In7GaTe2Se6 in Pm, #6 was studied in HISS, where its calculated largest energy gap near the Fermi level equals 1.199 eV and its calculated energy of the lowest unoccupied state relative to the highest occupied state equals 1.199 eV.

Within DFT (r2SCAN), Pb substituting for Ga in GaSBr in Pmn21 (1 in 8) is found to have a calculated largest energy gap near the Fermi level of 2.014 eV and a calculated energy of the lowest unoccupied state relative to the highest occupied state of 0.345 eV.

HfSnS3Se in Imm2, #44 was studied in RS-DDH, where its calculated largest energy gap near the Fermi level equals 0.921 eV and its calculated energy of the lowest unoccupied state relative to the highest occupied state equals 0.921 eV.

Within DFT (PBEsol), a Cl-on-S substitution (site 7 of 7) in MgZn6S7 in R3m, #160 (1 of 21 replaced) is found to have a calculated largest energy gap near the Fermi level of 1.829 eV and a calculated energy of the lowest unoccupied state relative to the highest occupied state of 0.000 eV.

Within DD-RSH-CAM, HfWO5 in Pm, #6 is found to have a calculated largest energy gap near the Fermi level of 3.281 eV and a calculated energy of the lowest unoccupied state relative to the highest occupied state of 3.281 eV.

A neutral Zn self-interstitial in Mg2CdZn5O8 in P3m1, #156 (48-site supercell) was studied in GW (G0W0 from PBE) (remark: doubtful: the step to a band edge, which was taken from another method's bands, may not hold here), where its calculated largest energy gap near the Fermi level equals 1.307 eV and its calculated energy of the lowest unoccupied state relative to the highest occupied state equals 1.307 eV.

Within DD-r2SCANH, baddeleyite-type TiO2 in P21/c, #14 is found to have a calculated largest energy gap near the Fermi level of 4.064 eV and a calculated energy of the lowest unoccupied state relative to the highest occupied state of 4.064 eV. Experimentally, TiO2 (anatase, I41/amd) has a band gap of 3.2 eV.

Within DD-r2SCANH, neutral Se on the Te site (site 3 of 5) in CdZn5SeTe5 in P3m1, #156 (36-site supercell) is found to have a calculated largest energy gap near the Fermi level of 2.139 eV and a calculated energy of the lowest unoccupied state relative to the highest occupied state of 2.139 eV.

Within hybrid DFT (HSE06), a neutral H-site vacancy in NaCu2H2Se2O10 in C2/m, #12 (34-site supercell) is found to have a calculated largest energy gap near the Fermi level of 1.028 eV, a calculated energy of the lowest unoccupied state relative to the highest occupied state of 0.593 eV, a M_tot per cell of 1 μB and a largest atomic spin magnetic moment of 0.563 μB.

Within HSE12, Y6Mn2Al2PS13 in P1, #1 (remark: not the ground state) is found to have a calculated largest energy gap near the Fermi level of 1.220 eV, a calculated energy of the lowest unoccupied state relative to the highest occupied state of 1.220 eV and a largest atomic spin magnetic moment of 4.377 μB.

Within hybrid DFT (HSE06), a Te-on-P substitution in Hg2SnSiP4 in I-4, #82 (1 of 16 replaced) is found to have a calculated largest energy gap near the Fermi level of 0.957 eV and a calculated energy of the lowest unoccupied state relative to the highest occupied state of 0.000 eV.

Within HISS, Ce substituting for Th in a sheet of Th2S2SeH2 (25% Ce) is found to have a calculated largest energy gap near the Fermi level of 2.379 eV and a calculated energy of the lowest unoccupied state relative to the highest occupied state of 2.379 eV.

Within hybrid DFT (HSE06), Mg3HgZn2Te6 in P3m1, #156 is found to have a calculated largest energy gap near the Fermi level of 1.527 eV and a calculated energy of the lowest unoccupied state relative to the highest occupied state of 1.527 eV.

Within MN15, Li2PbSnS2Se2 in C2, #5 is found to have a calculated largest energy gap near the Fermi level of 3.969 eV and a calculated energy of the lowest unoccupied state relative to the highest occupied state of 3.969 eV.

Within CAM-B3LYP, a Ge-on-Si substitution (site 4 of 4) in PtSi4P4 in P1, #1 (1 of 16 replaced) (remark: doubtful: the cell isn't fully relaxed) is found to have a calculated largest energy gap near the Fermi level of 2.915 eV and a calculated energy of the lowest unoccupied state relative to the highest occupied state of 2.915 eV.

Within DFT (PBEsol), Cd2Zn5Te7 in R3m, #160 is found to have a calculated largest energy gap near the Fermi level of 0.849 eV and a calculated energy of the lowest unoccupied state relative to the highest occupied state of 0.849 eV.